Crystal  Symmetry  System  Theory  Remark  Result
zinc-blende MgSe  No. 216  (110) surface, 6.3-Å-thick slab  rSCAN  -  ionization energy 6.18 eV
Hf3Zr4Sn  Pmm2  neutral Hf vacancy (site 3 of 3), 32-atom cell, from the pure elements  PET-MAD-S 1.6 (machine-learned potential)  -  E_f 2.51 eV
Sr3ZrTi2O9  P-3m1  neutral Zr-on-Ti antisite, 30-atom cell  LDA  -  calculated widest gap in the density of states around E_F 2.353 eV; calculated energy of the lowest unoccupied state relative to the highest occupied state 2.353 eV
C40 TaSi2  P6222  (11-20) surface, 8.7 Å film  LDA  doubtful: it includes the strain energy of another functional's geometry  specific surface energy 2.39 J/m^2
Si2N2O  No. 36  neutral missing nitrogen atom (v_N), 30-atom supercell, referenced to the pure elements  BLYP+D3(BJ)  doubtful: it includes the strain energy of another functional's geometry  E_f 5.84 eV
CrMnAlSb  No. 4  -  PET-OMat-S (machine-learned potential)  without LO-TO splitting  highest Γ-point phonon frequency 342 cm⁻¹
AgAlCl4  No. 12  two-dimensional crystal, number of layers: 4  rev-vdW-DF2  -  ionization energy 6.65 eV
MgCdI4  -  sheet  HSE06@PBE  -  E_vac − E_CBM 3.60 eV